Simulation summary

ordered LaLuP0.5Sb0.5Bi in No. 10 by rev-vdW-DF2 → density of states within about 0.4 eV of the Fermi level 0.223 states/eV per atom